Simulation summary

| formula | space group | case | functional | remark | substitution energy E_sub [eV] |
|---|---|---|---|---|---|
| Co3Si | P63/mmc | Mg substituting for Si, 1 in 6 | DFT-HSE06 | doubtful: it includes the strain energy of another functional's geometry | -8.78 |
| SbTe | P-3m1 | S incorporated on the Te sublattice (site 2 of 3), substituted fraction x = 1/24 | PET-OMat-S+D3(BJ) (machine-learned potential) | - | -0.17 |